{"formula": "C6H8KN5O2", "sg": "C2/c", "case": "(100) surface, ending in H over H and H", "xc": "r2SCAN+rVV10", "surface energy [J/m2]": 0.2}
{"formula": "MnCo6Al5 intermetallic", "sg": "Cmmm", "case": "(021) surface, outermost layer a half-occupied layer of Al, subsurface Co, Al, Co, Al, Co and Mn", "xc": "r2SCAN meta-GGA", "surface energy [J/m2]": 2.7}
{"formula": "KGdW2O8", "sg": "C2/c", "case": "(11-1) surface, ending in O over K", "xc": "r2SCAN meta-GGA", "surface energy [J/m2]": 0.6}
{"formula": "Pd2MnIn", "sg": "Fm-3m", "case": "(111) surface, ending in half a plane of Mn over Pd", "xc": "r2SCAN meta-GGA", "surface energy [J/m2]": 1.4}
{"formula": "Ba5Sb4 (barium antimonide)", "sg": "Cmce", "case": "(201) surface, outermost layer a half-occupied layer of Ba, subsurface Ba and 2 Sb", "xc": "r2SCAN+rVV10", "surface energy [J/m2]": 0.8}
{"formula": "Sc3GeS2(001)", "sg": "Immm", "case": "outermost layer ScS, subsurface ScGe", "xc": "r2SCAN meta-GGA", "surface energy [J/m2]": 1.1}
{"formula": "Ca2TeO5(100)", "sg": "C2/c", "case": "outermost layer Ca, subsurface 2 O", "xc": "r2SCAN meta-GGA", "surface energy [J/m2]": 1.0}
{"formula": "Na2MgSn intermetallic", "sg": "P6_3/mmc", "case": "(10-10) surface, outermost layer a half-occupied layer of Mg, subsurface Na2Sn", "xc": "r2SCAN meta-GGA", "surface energy [J/m2]": 0.5}
{"formula": "TeO2(100)", "sg": "C2", "case": "outermost layer O, subsurface Te", "xc": "r2SCAN meta-GGA", "surface energy [J/m2]": 0.3}
{"formula": "Ca3Si2O7", "sg": "P21/c", "case": "(10-1) surface, ending in O over O, Ca and SiO", "xc": "r2SCAN meta-GGA", "surface energy [J/m2]": 1.0}
{"formula": "Ba2H3I(10-10)", "sg": "P-3m1", "case": "outermost layer a half-occupied layer of HI, subsurface BaH", "xc": "r2SCAN meta-GGA", "surface energy [J/m2]": 0.5}
{"formula": "Mg2Pd4Ga3 intermetallic", "sg": "C2/m", "case": "(010) surface, outermost layer Mg2Pd4Ga3, subsurface Mg2Pd4Ga3", "xc": "r2SCAN meta-GGA", "surface energy [J/m2]": 1.0}